Calculated properties

PBEsol gives the (001) surface plane of Au₅Zn₂Ga₂ in C2/m (slab thickness = 10.5 Å) (remark: doubtful) a density of states within about 0.2 eV of the Fermi level of 0.266 states/eV per atom.

PBEsol predicts that the (11-20) surface of RbCoBiCl6 in P312 (6.7 Å film) has an ionization energy of 5.86 eV.

PBEsol predicts that Al2InGaTeSeS2 in Pm has a hole mass (harmonic mean over directions) of 0.721 m_e, a shear modulus (Hill average) of 10.16 GPa, a Young's modulus (Hill average) of 27.13 GPa, a highest zone-centre vibration of the computed cell of 399.2 cm⁻¹, a Poisson's ratio (Hill average) of 0.336 and a longitudinal speed of sound in a polycrystal of 3.232 km/s.

r2SCAN gives a neutral Pt-on-Ni antisite defect in Sr₂PtNiO₆ in R3̄ (40-atom supercell, elemental reference states) a defect formation energy of 0.75 eV.

HISS gives Hf₃NbAl₂C₂ in P3m1 a density of states within about 0.4 eV of the Fermi level of 0.236 states/eV per atom.

HSE06 gives Ru₅Rh in R32 a density of states within about 0.2 eV of the Fermi level of 0.737 states/eV per atom.

HSE06 gives Se-site Sb in Fr₃TeSe in P3 (substitution level 1/6) a computed gap between filled and empty levels of 0.851 eV, a net spin moment of the cell of 1 μB and a largest spin moment on one atom of 0.435 μB.

revPBE0 predicts that Mg substituting for Ge in orthorhombic CuGeO3 in Pmma (1 in 6) (remark: not the ground state) has a computed gap between filled and empty levels of 1.847 eV, a net spin moment of the cell of 4 μB and a largest spin moment on one atom of 0.778 μB.